Mg₂Hg₄TeSSe₄ (C2/m)
functional: DFT (PBEsol)
density of electronic states g(E) within roughly 0.4 eV on either side of the Fermi level: 0.330 states/eV per atom

Sc3ZnAl2 (P4/mmm)
functional: BEEF-vdW
density of electronic states g(E) within roughly 0.4 eV on either side of the Fermi level: 0.600 states/eV per atom

HfZrTi2Ta4Ge4 (Amm2), at 16 GPa
functional: r2SCAN+SOC
density of electronic states g(E) within roughly 0.4 eV on either side of the Fermi level: 0.481 states/eV per atom

PtPbSeTe (Amm2)
functional: rVV10
density of electronic states g(E) within roughly 0.4 eV on either side of the Fermi level: 0.558 states/eV per atom
Γ-point frequency of the computational cell's topmost phonon branch: 187.9 cm⁻¹